Calculated properties

dried a-SiO2 with strained, exposed Si sites and 1.4 free OH/nm², reaction [C4H9S]* + MoO2Cl2 → Cl* + [C4H9S]MoO2Cl at a full inhibitor layer of butanethiol (bound by BuSH → C4H9S* + H*; 0.7 per nm²), 1.45 nm² cell, gas at 10 Pa by transition-state theory on rev-vdW-DF2//r²SCAN+rVV10 (remark: not checked against measurements; one patch of a glass that a learned potential made; the slab has a lower form; with estimated vibrations) => log10 of the site-normalized net reaction rate in s⁻¹ at 250 °C, with competing channels neglected -5.6, log10 of the site-normalized net reaction rate in s⁻¹ at 400 °C, with competing channels neglected -4.5, log10 of the site-normalized net reaction rate in s⁻¹ at 550 °C, with competing channels neglected -3.8